Calculated properties

K3RbNa2Ir2Br12 (space group Cm) by GGA-PBEsol -> mean nearest-neighbour (NN) distance of rubidium for a coordination number of 9 3.591 Å, mean nearest-neighbour (NN) distance of potassium for a coordination number of 9 3.537 Å
Rb3KNa2Li2Te4 (space group Fmm2, No. 42) by HSE -> mean nearest-neighbour (NN) distance of rubidium for a coordination number of 9 3.748 Å